Sr2HfO4 (space group P42/ncm)
functional: HSE06
computed band gap Eg: 5.42 eV

TiFe3Rh4 (space group P4/mmm)
functional: r2SCAN
computed band gap Eg: 0.00 eV

EuV2PoO8 (space group I-4m2)
functional: HSE06
remark: HSE06 closes the semilocal gap, though in our runs on magnetic salts it nearly always widened so narrow a gap, so its electrons may have settled in another state
computed band gap Eg: 0.00 eV

(NH4)2PO3F·H2O (space group P21/c)
functional: HSE06
computed band gap Eg: 6.83 eV

Ba5Cr5O14 (space group C2/m)
functional: HSE06
computed band gap Eg: 1.86 eV

SrAl2C2 (space group P-3m1)
functional: HSE06
computed band gap Eg: 1.12 eV

ErCu2Ge2 (space group I4/mmm)
functional: r2SCAN
remark: 4f levels left out
computed band gap Eg: 0.00 eV

CsAcVS4 (space group P21/m)
functional: HSE06
computed band gap Eg: 1.90 eV

RbKReH9 (space group Pnma)
functional: HSE06
computed band gap Eg: 6.29 eV

CuPtO3 (space group Cmmm)
functional: r2SCAN
computed band gap Eg: 0.00 eV

LaYNi2P2 (space group P-3m1)
functional: r2SCAN
computed band gap Eg: 0.00 eV

SrB2S4 (space group Cc)
functional: HSE06
computed band gap Eg: 3.66 eV